- GdAgSi in #189: r2SCAN meta-GGA magnetic moment per atom 2.4 μB per atom
- ZrRu2Si2, (100) film, about 8 Å thick (on the ordered crystal's own axes), with Ni for the outermost Ru: r2SCAN meta-GGA magnetic moment per atom 0.1 μB per atom
- Ti2SnN, (11-20) slab, about 8 Å thick (on the ordered crystal's own axes), with Ge for the outermost Sn: r2SCAN meta-GGA magnetic moment per atom 0.1 μB per atom
- sodium trifluorocuprate in #62: DFT-LDA magnetic moment per atom 0.0 μB per atom
- CaMnIrGe2 in #119: v2-sregTM magnetic moment per atom 0.5 μB per atom
- RhPt2Zn in R-3m: HISS magnetic moment per atom 0.4 μB per atom
- TiAu2Cu in P4/mmm, (110) surface, 6.3 Å film: BEEF-vdW (remark: doubtful) magnetic moment per atom 0.2 μB per atom
- manganese(II) hexafluorotitanate in #225, (001) facet, 4.0 Å film: DFT (PBEsol) magnetic moment per atom 0.6 μB per atom
- nickel in #166: BEEF-vdW magnetic moment per atom 0.6 μB per atom [lab value: Ni (Fm-3m): saturation moment per atom 0.6 μB (bulk value)]
- CoV in #221, (110) facet, 8.1 Å film: r2SCAN meta-GGA (remark: doubtful) magnetic moment per atom 0.4 μB per atom
- Cr2Pt6B, (111) slab, about 14 Å thick (on the ordered crystal's own axes), with W for the outermost Cr: DFT (PBEsol) magnetic moment per atom 0.6 μB per atom
- Ru2Co3 in C2/m, (100) surface, 7.2 Å film: mBEEF magnetic moment per atom 1.6 μB per atom